DFT results

We ran DFT-r2SCAN on Sc2Ni6B [No. 166] and found that its minimum Ni–B interatomic distance is 1.97 Å and its minimum Sc–Ni interatomic distance is 2.62 Å.

When AgV3O8 [No. 12] is calculated with DFT-r2SCAN, the minimum V–O interatomic distance is 1.63 Å and the minimum Ag–O interatomic distance is 2.18 Å.

We ran DFT-r2SCAN on HfV3Ga2N2 [No. 156] and found that its minimum V–N interatomic distance is 2.01 Å, its minimum Hf–N interatomic distance is 2.20 Å and its minimum V–Ga interatomic distance is 2.69 Å.

When RuRh3Ga4 [No. 123] is calculated with DFT-r2SCAN, the minimum Rh–Ga interatomic distance is 2.59 Å and the minimum Ru–Ga interatomic distance is 2.59 Å.

We ran r²SCAN+U on Sr2Pb2Cu3CmO8 [No. 10] and found that its minimum Cu–O interatomic distance is 1.87 Å, its minimum Pb–O interatomic distance is 2.15 Å, its minimum Cm–O interatomic distance is 2.46 Å and its minimum Sr–O interatomic distance is 2.60 Å.

We ran DFT-r2SCAN on Sc4CoIr2 [R-3m] and found that its minimum Sc–Ir interatomic distance is 2.73 Å and its minimum Sc–Co interatomic distance is 2.76 Å.

We ran r²SCAN+U on NiZrTeO6 [No. 163] and found that its minimum Te–O interatomic distance is 1.93 Å, its minimum Zr–O interatomic distance is 2.10 Å and its minimum Ni–O interatomic distance is 2.16 Å.

When LuUF6 [No. 225] is calculated with r²SCAN+U, the minimum Lu–F interatomic distance is 2.13 Å and the minimum U–F interatomic distance is 2.33 Å.

We ran r²SCAN+U on LiSrTiF6 [No. 9] and found that its minimum Ti–F interatomic distance is 1.94 Å, its minimum Li–F interatomic distance is 2.00 Å and its minimum Sr–F interatomic distance is 2.42 Å.

When Cd2Cr2O7 [No. 2] is calculated with r²SCAN+U, the minimum Cr–O interatomic distance is 1.63 Å and the minimum Cd–O interatomic distance is 2.15 Å.

We ran DFT-r2SCAN on Th2Ni4ZnSi3 [No. 115] and found that its minimum Ni–Si interatomic distance is 2.34 Å, its minimum Ni–Zn interatomic distance is 2.38 Å and its minimum Th–Ni interatomic distance is 3.09 Å.

We ran DFT-r2SCAN on Sr8AgSn2 [No. 12] and found that its minimum Sr–Ag interatomic distance is 3.36 Å and its minimum Sr–Sn interatomic distance is 3.37 Å.

We ran r²SCAN+U on Rb2Cu3CoF12 [No. 2] and found that its minimum Co–F interatomic distance is 1.82 Å, its minimum Cu–F interatomic distance is 1.86 Å and its minimum Rb–F interatomic distance is 2.87 Å.

We ran r²SCAN+U on MgNiSi2O6 [Pbca] and found that its minimum Si–O interatomic distance is 1.59 Å, its minimum Ni–O interatomic distance is 1.99 Å and its minimum Mg–O interatomic distance is 2.01 Å.

When Sr2MgGa3Sn4 [No. 115] is calculated with DFT-r2SCAN, the minimum Ga–Sn interatomic distance is 2.67 Å, the minimum Mg–Sn interatomic distance is 2.87 Å and the minimum Sr–Sn interatomic distance is 3.65 Å.

When La5GaTe8 [No. 82] is calculated with r²SCAN+rVV10, the minimum La–Te interatomic distance is 3.24 Å and the minimum Ga–Te interatomic distance is 3.25 Å.

When La3IrGa3Sn2 [P-62m] is calculated with DFT-r2SCAN, the minimum Ir–Ga interatomic distance is 2.76 Å, the minimum La–Ir interatomic distance is 2.93 Å and the minimum Ga–Sn interatomic distance is 3.09 Å.

When ZrRhSi [P-62m] is calculated with DFT-r2SCAN, the minimum Rh–Si interatomic distance is 2.49 Å and the minimum Zr–Si interatomic distance is 2.76 Å.

We ran DFT-r2SCAN on PtAu2Zn2 [No. 65] and found that its minimum Pt–Zn interatomic distance is 2.66 Å and its minimum Au–Zn interatomic distance is 2.70 Å.

We ran DFT-r2SCAN on CuSc5Se8 [F-43m] and found that its minimum Cu–Se interatomic distance is 2.46 Å and its minimum Sc–Se interatomic distance is 2.56 Å.

We ran r²SCAN+rVV10 on BaAg2BiS4 [No. 121] and found that its minimum Ag–S interatomic distance is 2.54 Å, its minimum Bi–S interatomic distance is 2.73 Å and its minimum Ba–S interatomic distance is 3.19 Å.

When Ca2Rh3AuSn4 [No. 115] is calculated with DFT-r2SCAN, the minimum Rh–Sn interatomic distance is 2.57 Å, the minimum Au–Sn interatomic distance is 2.68 Å and the minimum Ca–Sn interatomic distance is 3.43 Å.

We ran DFT-r2SCAN on Zn2Ga [No. 62] and found that its minimum Zn–Ga interatomic distance is 2.45 Å.

When Ca3Sb2Te2S4 [No. 166] is calculated with r²SCAN+rVV10, the minimum Ca–S interatomic distance is 2.84 Å and the minimum Sb–Te interatomic distance is 2.95 Å.